[r2SCAN+rVV10] As2Se3 glass, reaction As-As + HF → As-F + H-As of one molecule with one As-As bond, d(As–As) = 2.57 Å, site selected for a low-lying TS, attacked As (2 Se + 1 As), leaving As (2 Se + 1 As, at 93° and 104° to the bond) (remark: a learned potential made the glass): calculated HOMO–LUMO gap at Γ of the initial molecule-free cell = 1.32 eV, calculated E_g (supercell, Γ, pre-reaction complex) = 1.29 eV, calculated HOMO–LUMO gap of the product cell at Γ = 1.42 eV
[LAK on r2SCAN geometries] amorphous mixed oxide of indium, gallium and zinc in the atomic proportions 1:3:2, Zn atom (bonded to 4 O at 1.87 to 2.01 Å), pristine, quenched model 8 (remark: such values missed their lab check; a learned potential made the glass): ⁶⁷Zn C_Q = -25.2 MHz
[HSE06 on r2SCAN geometries] cubic boron arsenide (F-43m, #216), Au_B substitutional defect at a 90° Shockley partial with B core, Burgers vector 1/6⟨112⟩, line along ⟨110⟩, glide plane (111), core structure: glide set, with the double-period reconstruction, one defect per 13.5 Å of line (remark: not checked against measurements): ground-state charge of the core-segregated defect with E_F at the middle of the band gap = 0.00 e, thermodynamically stable defect charge state in bulk, midgap Fermi level = -1 e, core-site defect level (+1/0) above bulk E_v = 0.59 eV, charge transition level ε(+1/0) in the bulk, relative to the VBM = 0.21 eV, charge transition level ε(0/-1) in the bulk, relative to the VBM = 0.70 eV, charge transition level ε(-1/-2) in the bulk, relative to the VBM = 1.36 eV
[HSE06 (partly with r2SCAN force constants) + T-matrix and Boltzmann transport] zinc-blende BP (F-43m), interstitial As, charge +1, no free-carrier scattering, 1e20 defects/cm³ (remark: the same calculation in r2SCAN missed its lab check on dopants that give free carriers; from a small supercell, whose images affect the defect strongly): 200 K lattice thermal conductivity = 189 W/m·K, 400 K lattice thermal conductivity = 101 W/m·K, 600 K lattice thermal conductivity = 75.8 W/m·K
[r²SCAN] amorphous mixed oxide of indium, gallium and zinc in the atomic proportions 1:2:1, O atom (bonded to 2 In and 2 Ga; 2.96 Å from the defect) at interstitial H (charge -1; as a hydroxyl; nearest metals Ga at 2.4 Å, Ga at 2.5 Å, In at 3.1 Å, Ga at 3.3 Å and Ga at 3.3 Å) (remark: such values missed their lab check; a learned potential made the glass; metals trap two of the electrons, and in HSE06 such forms are almost never as stable as charge +1; includes a lasting rearrangement of the glass; the sign means little, as η is near 1): oxygen-17 quadrupolar coupling C_Q = -3.54 MHz, electric-field-gradient (EFG) asymmetry η = 0.90
[harmonic transition-state theory on optB88-vdW//rev-vdW-DF2] reaction Ru(C6H6)(chd)* → Ru(C6H6)* + chd* on Al-terminated RuAl(100) precovered with 14.9 Al per nm², 1.61 nm² cell, chd: 1,3-cyclohexadiene (remark: the same calculation in rev-vdW-DF2 missed its lab check on clean surfaces' barriers; the barrier may be too high, as the path starts above the reactants' lowest state; the layer is metastable; no saddle, and the path may rise further; may be too fast, as any rise to the separated fragments isn't counted): log10 of the forward rate constant in s⁻¹ at 200 °C = -19.2, log10 of the forward rate constant in s⁻¹ at 300 °C = -13.5, log10 of the forward rate constant in s⁻¹ at 400 °C = -9.6, base-10 logarithm of the reactive sticking coefficient at 300 °C = -22.6
[ωB97M-V//r2SCAN+rVV10] fluorinated monoclinic HfO2(-111), with 18.3 F per nm², reaction HfBr2* + F* + HBr(g) → HfBr3* + HF(g) at a top Hf atom (originally bonded to 6 F; already out on the surface, 6.3 Å from its lattice site), in a rebuilt form of the surface, 1.31 nm² cell (remark: not checked against measurements; the surface has many rebuilt forms, and lower ones may exist; the surface is metastable, as it has a lower form): reaction energy of the ligand's uptake = 0.27 eV
[r²SCAN] interstitial C at the Σ27 35.4° asymmetric GB (1 -4 1)/(-11 -4 5) in fcc Ir, rank 3 among 148 sites, lowest MLIP energy first, solute density 1.06 nm⁻² (remark: not checked against measurements; the solute changed the boundary's structure): energy of segregation from the most favorable bulk Ir site (negative for exothermic segregation) = -2.40 eV
[r2SCAN molecular dynamics] cubic aluminum arsenide (F-43m, #216), aluminum recoil atom, E_recoil = 10.9 eV, single run, T = 0 K, N = 144 atoms, CN = 4 (As), PKA direction [-1 1 0.2], 43° off the PKA→As bond vector, impact parameter b = 0.6 Å to Al 4.0 Å ahead: PE at 3.84 fs, referenced to the perfect lattice = 0.52 eV, PE at 5.15 fs, referenced to the perfect lattice = 0.91 eV, PE at 7.84 fs, referenced to the perfect lattice = 1.94 eV, PE at 10.71 fs, referenced to the perfect lattice = 3.06 eV, PE at 17.05 fs, referenced to the perfect lattice = 3.78 eV, PE at 23.72 fs, referenced to the perfect lattice = 3.58 eV
[HISS] interstitial H near Si3N4-covered polar faces of Al0.25Ga0.75N, 2.0 Å into the amorphous Si3N4 from interface 2, the N face, (000-1), of Al0.25Ga0.75N against Si3N4, bonded to 1 N at charge +1, bonded to 1 N at charge -1 (remark: one site in one model; a metastable level in HSE06; includes a wider rearrangement of the stack; the defect moves or rebonds away from this site; the H stays a proton, with its electrons on the stack's own atoms; not converged with the cell's size; the same calculation in HSE06 missed its lab check): thermodynamic charge transition level ε(0/-1) referenced to the Al0.25Ga0.75N valence band maximum = 1.44 eV
[r²SCAN] 4H-silicon carbide (P63mc, #186), complex of a substitutional B impurity at the C site and a substitutional Cl impurity at the C site, 4H, -2 charge state, two C sites coordinated by 4 Si (1.88–1.90 Å) and by 4 Si (1.89 Å) respectively (remark: such values missed their lab check; the frozen core may make Si's shifts 10 to 20% too large): ΔE_B(Si 2p) w.r.t. perfect bulk (initial-state approx., 1 atom, 1.3 Å from defect center) = -0.42 eV, silicon 2p initial-state core-level shift (CLS) in binding energy with respect to the pristine crystal, for the one atom with the lower value among 2 inequivalent types 2.5 Å from the center of the defect = -1.22 eV, initial-state chemical shift of the silicon 2p binding energy, referenced to the perfect lattice, for the atom with the higher value of 2 distinct kinds lying 2.5 Å from the centre of the defect = -1.06 eV, ΔE_B(Si 2p) w.r.t. perfect bulk (initial-state approx., 1 atom, 2.7 Å from defect center) = 0.34 eV, ΔE_B(Si 2p) w.r.t. perfect bulk (initial-state approx., 1 atom, 3.0 Å from defect center) = -1.21 eV, ΔE_B(Si 2p) w.r.t. perfect bulk (initial-state approx., 1 atom, 3.3 Å from defect center) = -1.04 eV
[RPBE on rescaled r2SCAN geometries] Al3Ir (P63/mmc), free-standing 0.56 nm diameter [10-10] nanowire, 12 atoms per repeat, as Al9Ir3, 300 K, current along the wire (remark: not checked against measurements; partly reconstructed from the ideal cut; gapped, so only thermal carriers conduct and the value is very unsure): G_ball = 0.186 G₀, ballistic Landauer conductance per cross-sectional area G/A = 0.0568 ×10¹⁵ S/m², Sharvin conductance per unit area relative to the bulk value = 0.223, σ/σ_bulk in the constant relaxation time approximation with τ = τ_bulk = 0.0389
[r2SCAN+rVV10] non-crystalline SiO2 of normal mass density from a bond-switching simulation, reaction Si-O + H2 → Si-H + H-O of one molecule with one Si-O bond, reactant state with the molecule at the site, one scissile bond of 1.62 Å picked for a low-energy TS, attacked Si centre bearing 4 O, departing O bearing 2 Si at 122° to the scissile bond (remark: the glass is a bond-switching model): net Bader charge of the silicon atom under attack = 3.26 e, QTAIM charge of the leaving O atom = -1.61 e, net atomic charge of the molecule's attacking H from Bader analysis = 0.00 e, transferred-H Bader charge = 0.01 e
[RPBE//rev-vdW-DF2] reaction Zr(CH3O)(MeCp)2(CH3)* → Zr(CH3O)(MeCp)2* + CH3* on Al-terminated D023-ZrAl3(110): apparent activation energy relative to the gas-phase reactant = 0.80 eV
[r²SCAN] Ta atom inserted into amorphous Si2N2O, charge: 0, configurational average over supercells (remark: a learned potential made the glass; the guest binds to a flaw of the glass in some cells): net magnetic moment (spin) before the hop = 1 Bohr magnetons, closest-atom distance from Ta at the starting site for migration = 2.00 Å, host strain energy at the start of the migration path = 8.69 eV
[HSE06 ΔSCF on r2SCAN+rVV10 geometries] clean h-La2O3(0001) surface, surface O atom (bonded to 3 La, and to C of the adsorbate; 0.4 Å above the adsorbate-free surface's top heavy atom) beside intact adsorbed hexafluoroacetylacetone (enol), adsorbate coverage of 0.83 per nm² (remark: its lab check passed, but had no case like this; a little less sure, as it converged slowly): O 1s core ionization energy (relative to the vacuum level of the surface with no adsorbate, calibrated using one experimental peak) = 535.75 eV